- reactant-side complex (gas-phase protolysis, Ti(NH2)Cl3 + NH3 → Ti(NH2)2Cl2 + HCl), singlet spin state: ωB97X-D3(BJ) titanium–chlorine distance for the bond that the reaction cleaves 2.24 Å, Ti-Cl Mayer bond order (bond broken by the reaction) 1.04, hydrogen–nitrogen distance for the bond that the reaction cleaves 1.02 Å, H-N Mayer bond order (bond broken by the reaction) 0.96, d(Ti–N) for the bond formed by the reaction 2.31 Å, Ti-N Mayer bond order (bond formed by the reaction) 0.38
- interstitial O in amorphous InGaZnO4, at a site where it rests at charge 0 as a peroxide ion, with O bonded to Ga at 2.04 Å, Zn at 2.16 Å, In at 2.27 Å, and O bonded to Ga at 2.06 Å, Ga at 2.15 Å, In at 2.42 Å: HSE06 (remark: a learned potential made the glass; not checked against measurements, and a related check on crystals missed; one site in one model; includes a lasting rearrangement of the glass) E(0/2−) - E_VBM 1.59 eV
- single interstitial Mg atom in a-La2Si2O7, averaged over the lowest-energy site in each cell: DD-PBE0 on r2SCAN geometries (remark: not checked against measurements; a learned potential made the glass; a charge between them is left out, as it didn't stay on the guest) E(2+/0) - E_VBM 5.48 eV
- rutile SnO2 (space group P42/mnm), bismuth atom occupying a tin lattice site (Bi_Sn), total magnetization (μB): 0 for q = +1, 1 for q = 0: HISS mass-weighted displacement ΔQ between charge states +1 and 0 1.46 amu^½ Å, maximum displacement of any atom between the q = +1 and q = 0 geometries 0.11 Å
- gas-phase dissociative ionization e⁻ + La(NMe2)3 → La(NMe2)2⁺ + NMe2 + 2 e⁻: r2SCAN-D4//ωB97X-D3(BJ) (remark: not checked against measurements) thermodynamic energy threshold E_thr at 0 K 7.75 eV
- W (space group Pm-3n), Pd migration by the interstitial mechanism: r2SCAN Bader charge on Pd at the saddle point -1.09 e, m_Pd at the TS 0 μB, relaxation volume at the saddle point 21.9 Å^3, closest Pd-W contact in the saddle-point configuration 2.21 Å
- amorphous oxide with a metal composition of In:Ga:Zn = 2:1:3, O atom (bonded to 1 In, 1 Ga and 1 Zn; 3.95 Å from the defect) at an O vacancy holding one H (charge -1; as H on metal; the missing O was bonded to 2 In and 2 Zn; nearest metals In at 2.2 Å, In at 2.3 Å, Zn at 2.4 Å, Ga at 2.9 Å and Zn at 3.0 Å): r2SCAN (remark: such values missed their lab check; a learned potential made the glass; it may ionize in a larger cell; metals trap two of the electrons, and in HSE06 such forms are almost never as stable as charge +1) ¹⁷O QCC (C_Q) 4.73 MHz, asymmetry parameter of the nuclear quadrupole interaction 0.60
- vitreous Zr2Al2O7, one Ne atom, at one cell's bottleneck, in a ring of 4 Al, 1 Zr and 5 O atoms, centred 0.91 Å from the nearest atom of the undisturbed glass, closest contact Ne to O 2.24 Å, at the transition state: r2SCAN+rVV10 (remark: a learned potential made the glass; bonds of the glass change) highest harmonic eigenfrequency of the guest with the glass immobilised 380 cm⁻¹, 2nd highest harmonic vibrational wavenumber of the guest in the rigid glass 350 cm⁻¹
- tetragonal SrTiO3 (space group I4/mcm), Ir on Ti's site, charge +1, spin 1, about C1 symmetry, nucleus: O with 1 Ti at 1.94 Å, 1 Ir at 1.98 Å and 2 Sr at 2.68 to 2.69 Å, 1.98 Å from the atom with the most spin: DD-PBE0 on HSE06 geometries (remark: some of the distortion may be the host's own) isotropic ¹⁷O hyperfine constant A_iso -0.74 MHz, axial component of the ¹⁷O hyperfine tensor, (A∥ − A_iso)/2 -3.98 MHz, nuclear quadrupole coupling constant of ¹⁷O -5.45 MHz, site spin magnetisation (Voronoi-cell integration) 0.047 electrons
- amorphous In-Ga oxide (In:Ga = 1:5), O atom (bonded to 3 Ga; 3.87 Å from the defect) at an O vacancy holding one H (charge -1; as H on metal; the missing O was bonded to 3 Ga; nearest metals Ga at 2.0 Å, Ga at 2.2 Å, Ga at 2.2 Å, Ga at 3.4 Å and In at 3.5 Å): r2SCAN (remark: such values missed their lab check; a learned potential made the glass; it may ionize in a larger cell; metals trap two of the electrons, and in HSE06 such forms are almost never as stable as charge +1) ¹⁷O QCC (C_Q) 5.92 MHz, asymmetry parameter of the nuclear quadrupole interaction 0.25
- deposition of molybdenum on Mo(111) by thermal ALD cycles of MoO2(CH3COCHCOCH3)2/B2H6, doses: 10 Pa for 2 s then 100 Pa for 10 s, with 5 s purges, acac: acetylacetonate: a mean-field microkinetic model on RPBE//rev-vdW-DF2 (worse than guessing on published processes) (remark: this model missed its lab check; the precursor already loosens a ligand as it lands; the model has no sink for the precursor's carbon, so any that stays limits growth; saturation is unsure, as dense layers rebuild the surface; no growth of Mo, with solid B favoured; that may be false, as this functional puts deposition too far uphill; not yet steady) net areal density of Mo atoms added per cycle at 300 °C 0.010 atoms/nm²
- amorphous oxide with a metal composition of In:Ga:Zn = 2:1:2, O atom (bonded to 1 In, 1 Ga and 2 Zn at 1.87 to 2.57 Å), defect-free quenched configuration #6: LAK on r2SCAN geometries (remark: such values missed their lab check; a learned potential made the glass) ¹⁷O QCC (C_Q) -2.66 MHz
- gaseous GaF(OH)2, name: fluorodihydroxogallium: binary-encounter-Bethe (BEB) theory on G0W0 levels//ωB97X-D3(BJ) (remark: not checked against measurements) electron-impact TICS at 15 eV 0.399 Å², electron-impact TICS at 20 eV 1.78 Å², electron-impact TICS at 30 eV 4.06 Å², electron-impact TICS at 50 eV 6.53 Å², electron-impact TICS at 70 eV 7.50 Å², electron-impact TICS at 100 eV 7.87 Å²
- zircon-type ZrSiO4, lanthanum atom occupying a zirconium lattice site next to a missing oxygen atom (La_Zr–V_O), charge 0, spin 1/2, about Cs symmetry, nucleus: Zr with 8 O at 2.10 to 2.28 Å, 3.64 Å from the atom with the most spin: PBEsol on HSE06 geometries (remark: this charge is never the stable one; the isotropic part lacks core polarization) b(⁹¹Zr) (axial hf coupling, A∥ = a + 2b) -2.65 MHz
- Al3Cu2 (space group P-3m1), freestanding nanowire (growth direction [2-1-10], diameter 0.74 nm), periodic Al7Cu5 cell of 12 atoms, current parallel to the wire, at 300 K: RPBE on rescaled r2SCAN geometries (remark: not checked against measurements; partly reconstructed from the ideal cut) ballistic Landauer conductance 5.17 G₀, ballistic conductance per unit area 0.908 ×10¹⁵ S/m², ballistic conductance per unit area relative to bulk 1.49, σ/σ_bulk (same constant τ) 1.61
- Pd ad-cluster of 3 atoms on Ti(0001), most stable configuration found, no reaction with the surface: r2SCAN+rVV10 (remark: this method missed its lab check; the slab's magnetism may be an artefact; this method wrongly makes the bulk metal magnetic) E_f/atom, referenced to the bulk metal -0.73 eV
- α-cristobalite SiO2(101) with 4.9 single silanols per nm², band of the bend of OH bonded to Si (mixed with the Si-O stretch of OH bonded to Si; the 3rd highest in wavenumber of 4 such; one mode per cell) at the reacting site after the step O-H* + Si(nPr)(OMe)3 → O-Si(nPr)(OMe)2* + MeOH, 1.6 nm² cell: r2SCAN+rVV10 (remark: not checked against measurements; the product may have lower forms) integrated IR absorption intensity per cell, polarised along the surface normal 130 km/mol
- one adsorbed Zr atom on an Mg(0001) substrate: RPBE (remark: the same calculation in r2SCAN+rVV10 missed its lab check on barriers) adatom migration barrier for hopping in the most favorable direction 0.088 eV
- HfO2(001) (monoclinic, hydroxylated, 7.6 bridging OH/nm²), band of the Hf-Cl stretch of Cl bonded to Hf (one mode per cell) at the reacting site after the step O-H* + O-HfCl3* → (O)2HfCl2* + HCl (earlier: HfCl4 binds at O-H and loses Cl as HCl; one surface proton had also moved), slab model with a cell area of 1.1 nm²: rev-vdW-DF2 (remark: such values missed their lab check in r2SCAN+rVV10; the product may have lower forms; less sure, as it couples to atoms that were held) vibrational frequency in the harmonic approximation 361 cm⁻¹
- InP(110) (clean surface), reaction In(CH3)3(g) → In(CH3)2* + CH3* (dissociative adsorption; In(CH3)2 goes to the P atom and CH3 to the In atom) at two top atoms that face each other across a trough (bare In and bare P), computational cell spanning 1.47 nm^2: rev-vdW-DF2//r2SCAN+rVV10 (remark: not checked against measurements) pre-reaction adsorption energy (negative = energetically favorable) -1.16 eV, E(product) − E(separated reactants) -1.22 eV
- wurtzite ZnO, osmium atom occupying a zinc lattice site (Os_Zn), charge +1, spin 3/2, about Cs symmetry, nucleus: O with 3 Zn at 2.00 to 2.03 Å and 1 Os at 2.09 Å, 2.09 Å from the atom with the most spin: HSE06 (remark: the ground state is unsure) isotropic ¹⁷O hyperfine constant A_iso 0.14 MHz, axial component of the ¹⁷O hyperfine tensor, (A∥ − A_iso)/2 -2.50 MHz, nuclear quadrupole coupling constant of ¹⁷O -3.01 MHz, nuclear quadrupole coupling asymmetry η 0.72, site spin magnetisation (Voronoi-cell integration) 0.048 electrons, integrated p spin density inside the atomic PAW sphere 0.014 electrons
- diffusion of the pair of substitutional Mo and a vacancy on Al sites along the Σ5 (210)[001] symmetric tilt grain boundary in L12 Al3Sc: PBEsol (remark: not checked against measurements) defect segregation energy with respect to bulk Al3Sc (negative = bound) -1.28 eV
- a-Ta2O5 surface with an areal OH density of 4.7 × 10¹⁴ cm⁻², reaction O-TaCl4* + H2O → O-TaCl3(OH)* + HCl (co-reactant's ligand exchange; following O-H* + TaCl5 → O-TaCl4* + HCl; the grafted Ta is bonded to one O of the surface; one surface proton has also moved), computational cell spanning 1.27 nm^2: RPBE//r2SCAN+rVV10 (remark: not checked against measurements; one patch of a glass that a learned potential made; the reference surface relaxed to a lower form) pre-reaction adsorption energy (negative = energetically favorable) -0.39 eV, overall reaction energy ΔE (isolated reactants → isolated products) 0.29 eV, final-state energy with the by-product desorbed, referenced to the isolated reactants (best site found) 0.11 eV, energy change on going from infinitely separated reactants to surface-bound products, before any desorb 0.01 eV, ΔE_des (gaseous product) 0.28 eV
- amorphous oxide with a metal composition of In:Ga:Zn = 1:4:1, O atom (bonded to 3 Ga; 3.67 Å from the defect) at interstitial H (charge +1; as a hydroxyl; nearest metals Ga at 2.3 Å, Ga at 2.4 Å, Ga at 2.7 Å, Ga at 3.0 Å and Ga at 3.0 Å): HSE06 on r2SCAN geometries (remark: such values missed their lab check; a learned potential made the glass) ¹⁷O QCC (C_Q) 4.98 MHz
- Al(CH3CH(CH2)CH3)F2 adsorbed on Al-terminated Ni2Al3(10-11): optB88-vdW//rev-vdW-DF2 (remark: the same calculation in rev-vdW-DF2 missed its lab check on binding energies) harmonic free energy of adsorption at 10 Pa and 200 °C -1.18 eV, harmonic free energy of adsorption at 10 Pa and 300 °C -0.89 eV, harmonic free energy of adsorption at 10 Pa and 400 °C -0.61 eV
- HfSiO4 (space group I41/amd), interstitial iron (Fe_i) diffusion, path: the lowest for long-range travel along one line, charge +3: PBEsol (remark: not checked against measurements) diffusion barrier 0.24 eV, migration volume ΔVm = ∂Em/∂P 0.8 Å^3
- reaction Rh(C2H4)2(Cp)* → Rh(C2H4)2* + (Cp)* on Rh(211) precovered with 11.2 H per nm², periodic surface cell of 1.78 square nanometres: r2SCAN+rVV10//rev-vdW-DF2 (remark: the same calculation in rev-vdW-DF2 missed its lab check on clean surfaces' barriers; an adsorbate's ring lies on the surface, and has nearly left its metal; an adsorbed state may be short-lived; no saddle, as the path falls straight to the products; the slab's lower magnetic state isn't used) E_max(proposed path) − E(adsorbed reactant) 0.14 eV
- amorphous oxide with a metal composition of In:Ga:Zn = 1:1:4, O atom (bonded to 2 In and 1 Ga; 3.22 Å from the defect) at an O vacancy (charge 0; the missing O was bonded to 1 In and 3 Zn; nearest metals Zn at 1.5 Å, Zn at 1.6 Å, Zn at 1.6 Å, In at 2.4 Å and Zn at 3.6 Å): r2SCAN (remark: such values missed their lab check; a learned potential made the glass) ¹⁷O QCC (C_Q) 3.93 MHz, asymmetry parameter of the nuclear quadrupole interaction 0.83
- monoclinic ZrO2 (space group P21/c), niobium atom occupying a zirconium lattice site next to a scandium atom occupying a zirconium lattice site (Nb_Zr–Sc_Zr), charge -1, spin 1/2, about C1 symmetry, nucleus: Zr with 7 O at 2.06 to 2.27 Å, 3.32 Å from the atom with the most spin: DD-PBE0 on HSE06 geometries (remark: not checked against measurements) e²qQ/h (⁹¹Zr) -22.0 MHz
- Co(TMEDA)Cl2* + Zn* → Co(TMEDA)Cl* + ZnCl* on Co(0001), tmeda: tetramethylethylenediamine: rev-vdW-DF2 (remark: this method puts whole depositions too far uphill; a bond is so stretched that an adsorbate may be little more than its pieces; a pose with a barely broken bond is lower) ΔrE for separately adsorbed species 0.25 eV
- c-Si, substitutional germanium next to fluorine in an interstitial position (Ge_Si–F_i), N↑ − N↓ equivalent to 1 μB at q = 0 and 0 μB at q = -1, higher-lying local minimum at q = -1: r2SCAN (remark: one charge is never the lowest (negative U); it has rearranged away from the named sites; the pair isn't bound at some charges; one charge would lose its carrier to a band) mass-weighted displacement ΔQ between charge states 0 and -1 2.42 amu^½ Å, maximum displacement of any atom between the q = 0 and q = -1 geometries 0.25 Å
- pristine hexagonal La2O3(0001), surface O atom (bonded to 3 La, and to Hf of the adsorbate; 0.4 Å above the adsorbate-free surface's top heavy atom) beside intact adsorbed HfCl4, adsorbate coverage of 0.83 per nm²: r2SCAN ΔSCF on r2SCAN+rVV10 geometries (remark: its lab check passed, but had no case like this; the substrate's O line converged slowly; a little less sure, as it converged slowly) O 1s CLS relative to the substrate component 1.97 eV, core-hole screening contribution to the O 1s BE shift relative to the substrate signal 0.40 eV